Simulation summary

With DD-PBE0 on HSE06 geometries, we obtain for a substitutional osmium impurity at the silicon site in β-Si₃N₄ (charge +1, spin 1/2, about Cs symmetry, nucleus: N with 2 Si at 1.73 to 1.75 Å and 1 Os at 1.88 Å, 1.88 Å from the atom with the most spin, mean of 2 alike) an isotropic ¹⁴N hyperfine coupling a of 4.28 MHz, an axial ¹⁴N hyperfine coupling b (A∥ = a + 2b) of 8.71 MHz and a net spin on the atom (in its Voronoi cell) of 0.156 electrons. With DFT (r2SCAN), we obtain for an O atom (bonded to 2 In and 1 Ga at 1.81 to 2.03 Å) in amorphous ternary oxide containing indium and gallium in a mole ratio of 1 to 1 (defect-free, quenched sample 7) (remark: such values missed their lab check; a learned potential made the glass) a quadrupole coupling C_Q of ¹⁷O of 4.89 MHz and a field-gradient asymmetry η of 0.54. With RPBE on r2SCAN+rVV10 geometries, we obtain for a short-circuited Pd(001)/PbZr₀.₅Ti₀.₅O₃(001)/Pd(001) capacitor with a tetragonal P4mm film (17 cation planes thick, ending in (Zr,Ti)O2, ordered alloy, fcc Pd strained to fit the film, abrupt single-domain model) (remark: not checked against measurements; sensitive to spin) an out-of-plane electric field in the film (negative if it opposes the polarization) of -3.3 MV/cm. Calculations on tetragonal (P42/nmc) HfO2 with Y on 6.25% of the cation sites and H on 3.12% of the anion sites (stress-free, one quasi-random Hf30Y2O62H2 cell) with r2SCAN+rVV10 (remark: not checked against measurements) yield a Hill bulk modulus of 184 GPa and a Hill shear modulus of 64 GPa. With r2SCAN+rVV10, we obtain for a shorted capacitor of monoclinic (P21/c) ZrO2 (001) between RuAl(110) electrodes (8 cation planes thick, clamped to the polar phase's lattice, twofold axis a along the polar phase's long axis, CsCl-type RuAl strained to fit the film, abrupt single-domain model, at the wider of its two interfaces) (remark: not checked against measurements) an areal density of contacts from the film's Zr to the electrode's Ru of 13.8 per nm², a shortest length of contacts from the film's Zr to the electrode's Ru of 2.65 Å, a mean length of contacts from the film's Zr to the electrode's Ru of 3.16 Å, an areal density of contacts from the film's Zr to the electrode's Al of 8.8 per nm², a shortest length of contacts from the film's Zr to the electrode's Al of 2.89 Å and a mean length of contacts from the film's Zr to the electrode's Al of 3.13 Å. With harmonic transition-state theory on optB88-vdW//rev-vdW-DF2, we obtain for the reaction IrO(MeCp)* → Ir(MeCp)* + O* on Ir(100) (remark: the same calculation in rev-vdW-DF2 missed its lab check on barriers) a log10 of the backward rate constant in s⁻¹ (300 °C, per site at unit coverages) of 2.8. Calculations on a complex of a vacant nitrogen site and a substitutional iron impurity at the gallium site in GaN (in its lowest form at each charge) with hybrid DFT (HSE06) (remark: not checked against measurements) yield a lowest principal value of the elastic dipole (positive if it expands the crystal) (charge 0) of -3.7 eV, a middle principal value of the elastic dipole (positive if it expands the crystal) (charge 0) of -1.4 eV and a highest principal value of the elastic dipole (positive if it expands the crystal) (charge 0) of -1.1 eV. With HSE06 on r2SCAN geometries, we obtain for Si_C at the C core of the Lomer edge dislocation in SiC in F-43m, #216 (Burgers vector 1/2⟨110⟩, line along ⟨110⟩, glide plane (001), core structure: 5/7 ring, one defect per 12.3 Å of line) (remark: the same calculation in r2SCAN missed its lab check in Si; the crystal between the cell's cores is strongly sheared) a binding energy to the dislocation (positive if they attract, Fermi level 0.34 eV above the valence band) of 2.32 eV and a binding energy to the dislocation (positive if they attract, Fermi level 2.18 eV above the valence band) of 2.17 eV. With DFT (r2SCAN), we obtain for CdTe in F-43m, #216 (in hydrostatic tension) (remark: not checked against measurements; in r2SCAN an instability sets in before the peak) an ideal hydrostatic tensile strength (first peak of the true stress) of 6.29 GPa, an engineering mean linear strain at the peak stress of 14 % and a ratio of the ideal strength to the triaxial modulus 3B of 0.052. With rev-vdW-DF2, we obtain for the reaction Ru(CH2CHCHCH2)(PhEt)(g) + 9 H2(g) → Ru(s) + 7/2 C2H4(g) + 5 CH4(g) (PhEt: ethylbenzene) (remark: this method missed its lab check, putting depositions too far uphill) an electronic reaction energy of -4.84 eV, a reaction free energy with each gas at 1 bar (200 °C) of -3.66 eV, a reaction free energy with each gas at 1 bar (300 °C) of -3.67 eV and a reaction free energy with each gas at 1 bar (400 °C) of -3.64 eV. Calculations on an O atom (bonded to 3 Ga at 1.82 to 1.96 Å) in amorphous In-Ga oxide (In:Ga = 1:5) (defect-free, quenched sample 3) with HSE06 on r2SCAN geometries (remark: such values missed their lab check; a learned potential made the glass) yield a quadrupole coupling C_Q of ¹⁷O of 5.20 MHz. With DD-RSH-CAM, we obtain for Rh on Ga's site in Ga3AlP4 in P-43m (an ordered alloy) a distance from the Rh atom to its nearest neighbour, P (charge -1) of 2.35 Å, a displacement of the Rh atom from the lattice site (charge -1) of 0.00 Å, a distance from the Rh atom to its nearest neighbour, P (charge -2) of 2.31 Å and a displacement of the Rh atom from the lattice site (charge -2) of 0.20 Å. Calculations on a complex of a substitutional hafnium impurity at the zirconium site and a substitutional carbon impurity at the oxygen site in baddeleyite (ZrO₂) (charge -1, spin 1/2, on the O site with 4 Zr at a mean 2.21 Å, about C1 symmetry, nucleus: O with 2 Zr at 2.05 to 2.06 Å and 1 Hf at 2.16 Å, 2.95 Å from the atom with the most spin) with DD-PBE0 on HSE06 geometries (remark: this charge is never the stable one) yield an isotropic ¹⁷O hyperfine coupling a of -6.57 MHz, an axial ¹⁷O hyperfine coupling b (A∥ = a + 2b) of -3.43 MHz, a quadrupole coupling eQVzz/h of ¹⁷O of -0.62 MHz and a net spin on the atom (in its Voronoi cell) of 0.022 electrons. Calculations on polar orthorhombic (Pca21) ZrO₂ with Ba on 3.12% of the cation sites and Ta on 6.25% of the cation sites (stress-free, one quasi-random Zr29Ta2BaO64 cell, uniform polarization reversal with oxygen crossing the cation planes, through Pbcm) with DFT (LDA) (remark: the same calculation in r2SCAN+rVV10 missed its lab check; real films switch at far lower fields) yield an intrinsic coercive field from the path's steepest slope (forward) of 15.5 MV/cm and an intrinsic coercive field from the path's steepest slope (backward) of 15.2 MV/cm. Calculations on C on Al's site next to Cl on O's site in alpha-Al2O3 in R-3c (charge +1, C1 symmetry, local vibrational mode: the 3rd highest of 3) with RPBE at r2SCAN's lattice (remark: its lab check passed, but had no case like this; may lie within the host's longitudinal optical band) yield a harmonic wavenumber of 886 cm-1. With one-shot HSE06 on r2SCAN+rVV10 orbitals and geometries, we obtain for a Pca2_1 Hf₀.₅Zr₀.₅O₂ (111) slab in vacuum (6 cation layers) (polar axis c, Hf and Zr in alternate planes, with 1 × (OH⁻ added on the positive face and H⁺ added on the negative face), doped with 1 Ge for Hf per 45 Å² cell, dopants in the middle layers) (remark: not checked against measurements; sensitive to the arrangement of H; the k-mesh can miss a band edge) an ionisation energy (polarization's positive face) of 7.36 eV, an ionisation energy (polarization's negative face) of 6.45 eV, an electron affinity (polarization's positive face) of 2.37 eV, an electron affinity (polarization's negative face) of 1.46 eV and a calculated band gap (counting any surface states) of 4.99 eV. Calculations on a Zn atom (bonded to 5 O at 1.92 to 2.33 Å) in amorphous ternary oxide containing gallium and zinc in a mole ratio of 2 to 1 (defect-free, quenched sample 7) with DFT (r2SCAN) (remark: such values missed their lab check; a learned potential made the glass) yield a quadrupole coupling C_Q of ⁶⁷Zn of 26.7 MHz and a field-gradient asymmetry η of 0.73. With rev-vdW-DF2//r2SCAN+rVV10, we obtain for the reaction Al* + F* + H(Me2amd)(g) → Al(Me2amd)* + HF(g) (Me2amd = N,N'-dimethylacetamidinate) at a top Al atom (originally bonded to 6 F) on six-coordinate site of α-AlF₃(01-12) (1.92 nm² cell) (remark: not checked against measurements) a reaction energy of the ligand's uptake of -0.82 eV. Calculations on a Cl atom (bonded to In, and to Hf of the surface) of intact adsorbed InCl3 on a-HfO₂ with OH coverage of 6.7 nm⁻² (coverage 0.84 per nm²) with HSE06 ΔSCF on r2SCAN+rVV10 geometries (remark: its lab check passed, but had no case like this; one small patch, and a learned potential made the glass) yield a core-level Cl 2p3/2 binding energy (from the vacuum level of the adsorbate-free surface, calibrated to one measured line) of 203.29 eV. Calculations on the reaction RhCp(CO)2* + H* → Rh(CO)2* + CpH* on Rh(100) with harmonic transition-state theory on optB88-vdW//rev-vdW-DF2 (remark: the same calculation in rev-vdW-DF2 missed its lab check on barriers; the saddle is only one stage's, and another may be higher; DFT didn't follow the whole path) yield a log10 of the backward rate constant in s⁻¹ (300 °C, per site at unit coverages) of 3.4. Calculations on a substitutional chromium impurity at the molybdenum site in Mo₃Al in Pm-3n, #223 (rich limits set by the pure elements or spontaneous vacancies, ignoring other compounds) with RPBE on r2SCAN geometries (remark: not checked against measurements) yield a solution energy (Mo-rich, Cr from bulk Cr) of 0.45 eV and a solution energy (Al-rich, Cr from bulk Cr) of 0.15 eV. With r2SCAN-D4//ωB97X-D3(BJ), we obtain for the gas-phase ligand exchange SiH(N(CH3)2)3 + SiH2Cl2 → SiCl(N(CH3)2)3 + SiH3Cl (remark: not checked against measurements; part of the path wasn't followed, so the barrier may be higher) an activation enthalpy at 298 K (from separated reactants, singlet path) of 113.5 kJ/mol. Calculations on an In atom (in CH4InO; bonded to O and C, and to 2 O of the surface) of the adsorbed product of the step O-InMe2* + H2O → O-InMe(OH)* + CH4 (earlier: InMe3 binds at O-H and loses Me as CH4) on hydroxylated bixbyite In2O3(111), with 3.4 bridging OH per nm² (coverage 0.56 per nm²) with HSE06 ΔSCF on r2SCAN+rVV10 geometries (remark: not checked against measurements; the product may have lower forms) yield a core-level In 3d5/2 binding-energy shift (relative to In bonded to 3 C in gaseous InMe3) of -1.21 eV. Calculations on the band of the bend of CH bonded to two C and Hf (mixed with the C-C stretch of CH bonded to two C and Hf; the 3rd highest in wavenumber of 6 such; 4 modes per cell) at the reacting site before the step O-Hf(C5H5)2Cl* + H2O → O-Hf(C5H5)2(OH)* + HCl (earlier: HfCp2Cl2 binds at O-H and loses Cl as HCl) on α-cristobalite SiO₂(101) surface with 4.9 single silanol groups per nm² (1.6 nm² cell) with r2SCAN+rVV10 (remark: such values missed their lab check in r2SCAN+rVV10) yield a harmonic wavenumber (intensity-weighted mean) of 1085 cm-1.